{"formula": "InAs(111)B-2×2 free of foreign adsorbates", "case": "reaction Si2H6(g) → SiH3* + SiH3* (dissociative adsorption) at two atoms of one trimer (bare As and bare As), lateral cell area of 1.92 nm²", "xc": "r2SCAN+rVV10", "Si-As distance at the transition state (a bond that the reaction forms, shorter of two) [Å]": 2.40, "Si-As distance at the transition state (a bond that the reaction forms, longer of two) [Å]": 2.83, "Si-Si distance at the transition state (a bond that the reaction breaks) [Å]": 2.91, "lower bound on the transition state's imaginary frequency [cm-1]": 133}